Calculated properties

InGaZnO₄ in the amorphous phase, O atom (of a hydroxyl; neighbours Zn at 1.91 Å (which has 3 O), In at 2.11 Å (6 O), Zn at 2.40 Å (5 O); H at 0.998 Å; 1.0 Å from the defect) at interstitial H (charge -1; as a hydroxyl; nearest metals Zn at 2.2 Å, Zn at 2.4 Å, In at 2.8 Å, Ga at 2.9 Å and Zn at 3.1 Å) by HSE06 on r2SCAN geometries (remark: such values missed their lab check; a learned potential made the glass; metals trap two of the electrons, and in HSE06 such forms are almost never as stable as charge +1; includes a lasting rearrangement of the glass; the sign means little, as η is near 1) => ¹⁷O NMR quadrupolar coupling parameter C_Q -4.94 MHz, ηQ 0.96